First-principles data

With RPBE//rev-vdW-DF2, we obtain for HCHO* dissociating into HCO* and H* on Mo (110) precovered with 1.1 methylbenzene per square nanometre (in-plane cell area 1.75 nm²) (remark: the clean surface's cell may differ in width) a transition-state energy relative to that on the clean surface, both referenced to the gas phase of 0.00 eV. With optB88-vdW//rev-vdW-DF2, we obtain for the reaction Ru(EtCp)(dmpd)* → Ru(EtCp)* + dmpd* on Ru(0001) precovered with 7.5 CO per nm² (1.59 nm² cell, dmpd: 2,4-dimethylpentadienyl) (remark: the same calculation in rev-vdW-DF2 missed its lab check on clean surfaces' barriers; the barrier may be too high, as the path starts above the reactants' lowest state; DFT didn't follow the whole path; the clean surface's value is doubtful) a transition-state energy relative to that on the clean surface, both referenced to the gas phase of 0.81 eV. Calculations on the conversion of adsorbed H2O to adsorbed OH plus adsorbed hydrogen on Rh(111) covered beforehand by 1.3 hfac per nm² (1.57 nm² cell, hfac: hexafluoroacetylacetonate) with RPBE//rev-vdW-DF2 (remark: the clean surface's cell may differ in width) yield a transition-state energy relative to that on the clean surface, both referenced to the gas phase of 0.00 eV. With optB88-vdW//rev-vdW-DF2, we obtain for the reaction chd* → cyclo[CH2CHCHCHCHCH]* + H* on Ir(111) precovered with 2.5 Me-amd per nm² (1.61 nm² cell, Me-amd: N,N'-dimethylacetamidinate, chd: 1,3-cyclohexadiene) (remark: the same calculation in rev-vdW-DF2 missed its lab check on clean surfaces' barriers; the clean surface's cell may differ in width) a transition-state energy relative to that on the clean surface, both referenced to the gas phase of 1.14 eV.